Calculated properties

At the a fit to the RPA's screening (on r2SCAN's bands) level, CaN2Si (I-42d) shows an inverse range of the screening of 1.43 Å⁻¹. At the a fit to the RPA's screening (on r2SCAN's bands) level, wurtzite BeO shows an inverse range of the screening of 1.54 Å⁻¹. According to a fit to the RPA's screening (on r2SCAN's bands), BeNaP (P63/mmc) has an inverse range of the screening of 1.17 Å⁻¹. According to a fit to the RPA's screening (on r2SCAN's bands), Cl6CoCs2Li (P-3m1) has an inverse range of the screening of 1.29 Å⁻¹. According to a fit to the RPA's screening (on r2SCAN's bands), AlCuNa2P2 (Ibam) has an inverse range of the screening of 1.20 Å⁻¹. According to a fit to the RPA's screening (on r2SCAN's bands), AgC (P-6m2) has an inverse range of the screening of 1.28 Å⁻¹. According to a fit to the RPA's screening (on r2SCAN's bands), Li4SrP2 (R-3m) has an inverse range of the screening of 1.16 Å⁻¹. At the a fit to the RPA's screening (on r2SCAN's bands) level, AgAuS (P21/m) shows an inverse range of the screening of 1.29 Å⁻¹. At the a fit to the RPA's screening (on r2SCAN's bands) level, AlBa2ScTe5 (Cmc21) shows an inverse range of the screening of 1.17 Å⁻¹. According to a fit to the RPA's screening (on r2SCAN's bands), HgS (Pnma) has an inverse range of the screening of 1.26 Å⁻¹. At the a fit to the RPA's screening (on r2SCAN's bands) level, Hg3S2 (P3221) shows an inverse range of the screening of 1.25 Å⁻¹. According to a fit to the RPA's screening (on r2SCAN's bands), Li2NaP (Pmmn) has an inverse range of the screening of 1.07 Å⁻¹. According to a fit to the RPA's screening (on r2SCAN's bands), Mg2S4Sn (I-4) has an inverse range of the screening of 1.19 Å⁻¹. According to a fit to the RPA's screening (on r2SCAN's bands), Ba2TiSnO6 (Fm-3m) has an inverse range of the screening of 1.45 Å⁻¹.